Computed values

With PBEsol, we obtain for the perovskite polymorph of KNbO3 (biaxially strained (110) film, ε = 0%, space group R3m, pseudo-cubic frame with a ≤ b) (remark: not checked against measurements; the cell is polar, so this may be a frozen ferroelectric's response; one mode may be slightly unstable) a polarization P from ionic displacements and formal charges of 24.9 μC/cm².

With r2SCAN+rVV10, we obtain for a BaTiO3-based perovskite alloy with 2 Bi on the Ba sublattice and 2 Sc on the Ti sublattice per 8 formula units (SG Cm, 1 SQS, stress = 0, pseudocubic a ≤ b ≤ c) (remark: not checked against measurements; the cell is polar, so this may be a frozen ferroelectric's response; includes local shifts around the defects) a polarization P from ionic displacements and formal charges of 41.4 μC/cm².

Calculations on anatase TiO2 with 4 Ti replaced by V and 1 Ti vacancy per 16 f.u. (most stable of the configurations tested, unstressed, C2 space group, axes in the ideal anatase setting with a ≤ b) with LDA (remark: not checked against measurements; the cell is polar, so this may be a frozen ferroelectric's response; includes local shifts around the defects) yield a polarization P from ionic displacements and formal charges of 9.2 μC/cm².

Calculations on perovskite BaZrO3 with 1 Zn for Zr and 1 O vacancy in 8 formula units (lowest arrangement found, stress-free, space group Cm, pseudocubic axes a ≤ b ≤ c) with LDA (remark: not checked against measurements; the cell is polar, so this may be a frozen ferroelectric's response; includes local shifts around the defects) yield a polarization P from ionic displacements and formal charges of 5.5 μC/cm².

With PBEsol, we obtain for perovskite BaTiO3 with 2 Ca for Ba and 2 Zr for Ti in 8 formula units (one quasi-random cell, stress-free, space group Cm, pseudocubic axes a ≤ b ≤ c) (remark: not checked against measurements; the cell is polar, so this may be a frozen ferroelectric's response; its symmetry isn't settled; includes local shifts around the defects) a polarization P from ionic displacements and formal charges of 33.1 μC/cm².

With r2SCAN+rVV10, we obtain for BaZrO3 perovskite with 1 Zr on Ba sites and 1 barium vacancy per 8 f.u. (lowest-energy arrangement found, fully relaxed cell, space group Pmm2, pseudocubic a ≤ b ≤ c) (remark: not checked against measurements; the cell is polar, so this may be a frozen ferroelectric's response; includes local shifts around the defects) a polarization P from ionic displacements and formal charges of 21.6 μC/cm².

With r2SCAN+rVV10, we obtain for rutile TiO2 with 2 Al for Ti and 1 O vacancy in 8 formula units (lowest arrangement found, (110) film strained 50% of the way to the lattice of RuO2, space group Cm, the ideal rutile cell's axes a ≤ b) (remark: not checked against measurements; the film keeps a shear from its dopants' order; undoped rutile TiO2 comes out much too soft; includes local shifts around the defects) a polarization P from ionic displacements and formal charges of 13.7 μC/cm².

Calculations on Ti-site co-substituted CaTiO3 perovskite (1 Ga + 1 Ta, 8-f.u. cell) (stress-free P1 cell, most stable ordering found, pseudocubic frame with a ≤ b ≤ c) with PBEsol (remark: not checked against measurements; the cell is polar, so this may be a frozen ferroelectric's response; includes local shifts around the defects) yield a polarization P from ionic displacements and formal charges of 3.9 μC/cm².